DFT results

| crystal | symmetry | method | result |
|---|---|---|---|
| CaPaMo2O8 | I-4 | r²SCAN+U | rate of change of the band gap with pressure -14.0 meV/GPa; calculated ∂Eg/∂(ln V) 1.50 eV; calculated volume deformation potential of the minimum direct band gap 1.53 eV; logarithmic derivative of the magnetic moment with respect to volume 0.03; B 107 GPa |
| MnCrVS4 | Cm | r2SCAN | average Mn Bader charge 1.29 e; average Cr Bader charge 1.38 e; average V Bader charge 1.40 e; average S Bader charge -1.02 e |
| Ti4Ru5Sn | P4/mmm | r2SCAN | small-sphere absorption in water over the 400–700 nm range 6.6 μm²/μm³; small-sphere absorption in water over the 700–1350 nm range 2.1 μm²/μm³ |
| ordered TlIn0.5Ga0.5Br3 | R-3 | r²SCAN+rVV10 | hole eff. mass (ab plane) 0.96 m₀; mh* (∥ c) 1.3 m₀ |
| orthorhombic TeF6 | - | r²SCAN+rVV10 | elastic modulus c44 8.7 GPa; elastic modulus c55 7.2 GPa; elastic modulus c66 7.7 GPa |
| HoRhZn | Pnma | r2SCAN | interband part of Im ε(ω) at a photon energy of 3 eV 16; interband part of Im ε(ω) at a photon energy of 5 eV 5.9 |
| Ce3SiN5 | I4/mcm | r2SCAN | E_form -1.59 eV per atom |
| Ra2EuBiO6 | R-3 | r2SCAN | cohesive energy 4.86 eV per atom; crystal density 8.98 g cm⁻³; E_form (SOC) -2.380 eV per atom |
| Y5GeP4 | I4/m | r2SCAN | reflectivity (450 nm) 30 %; reflectivity (550 nm) 31 %; reflectivity (633 nm) 33 %; reflectivity (650 nm) 34 % |
| Y3ScCSb2 | Immm | r2SCAN | ρ × λ (worst axis) 28.6 ×10⁻¹⁶ Ω m²; current spin polarization 32 % |
| BaSrVF6 | P-31c | r²SCAN+U shifted to the HSE06 gap | refractive index in the long-wavelength limit 1.46; ε∞ 2.14; n(589 nm) 1.47; Δn (long-wavelength limit) 0.018; refractive-index anisotropy at 589 nm 0.019; Abbe number Vd 72 |
| Ba8In6O17 | C2/m | r²SCAN shifted to the HSE06 gap | index of refraction at 44° to the a-axis for a wavelength of 589 nm 2.04; refractive index nb at 589 nm 2.17; refractive index at 589 nm at 44° to the c axis 2.20 |
| Sr5O(AsO4)3 | P6_3/m | r2SCAN | E_form -2.47 eV per atom |
| CsAgPu2S4 | Cmcm | HSE06 | calculated smallest direct gap 1.56 eV |
| Li(NH3)At | P2_1 | r²SCAN+rVV10 | mean Bader atomic volume of lithium 4.0 Å^3; mean Bader atomic volume of nitrogen 19.8 Å^3; mean Bader atomic volume of hydrogen 4.5 Å^3; mean Bader atomic volume of astatine 63.5 Å^3 |
| YIr2Ga5 | Immm | r2SCAN | reflectivity (450 nm) 51 %; reflectivity (550 nm) 55 %; reflectivity (633 nm) 52 %; reflectivity (650 nm) 52 % |
| Cu5Ga2Al | I4/mmm | r2SCAN | interband part of Im ε(ω) at a photon energy of 3 eV 12; interband part of Im ε(ω) at a photon energy of 5 eV 9.0 |
| Sc(BF4)3 | P6_3/m | r2SCAN | electron eff. mass (ab plane) 46 m₀; electron effective mass along c 4.9 m₀ |
| YSc2MgO | P4/mmm | r2SCAN | mean Bader atomic volume of yttrium 21.2 Å^3; mean Bader atomic volume of scandium 21.9 Å^3; mean Bader atomic volume of magnesium 19.5 Å^3; mean Bader atomic volume of oxygen 13.2 Å^3 |
| ScZr3Sb2 | I4mm | r2SCAN | spectral extent of optical hyperbolicity 0.00 eV; avg. Im ε_inter for λ from 800 to 2500 nm 30 |
| La3Rh4Sn4 | I-43m | r2SCAN | electric field gradient (EFG) Vzz at lanthanum nuclei -24.4 ×10²¹ V/m²; EFG asymmetry (La) 0.00; absolute value of the nuclear quadrupole coupling constant of lanthanum 121 MHz; frequency of the uppermost La NQR line 26.0 MHz; electric field gradient (EFG) Vzz at rhodium nuclei -1.71 ×10²¹ V/m²; EFG asymmetry (Rh) 0.00 |
| Zr2Ni2Rh | P4/mbm | r2SCAN | free-carrier plasma energy without interband screening 3.82 eV; minimum Drude plasma frequency over polarization directions 3.49 eV; lowest volume plasmon energy Ep 10.21 eV; LSPR quality factor −ε′/ε″ (λ = 633 nm) 0.10; fraction of incident sunlight absorbed by an opaque specimen 40 %; visible light transmittance of a 10 nm film 25 % |
| La5GeSi2 | I4/mcm | r2SCAN | elastic modulus c11 106 GPa; elastic modulus c12 38.9 GPa; elastic modulus c13 35.5 GPa; elastic modulus c33 63.4 GPa; elastic modulus c44 29.1 GPa; elastic modulus c66 31.3 GPa |
| La2Ni3Si2 | P2_1/c | r2SCAN | first-neighbor distance r(Ni–Si) 2.29 angstrom; first-neighbor distance r(La–Ni) 2.83 angstrom |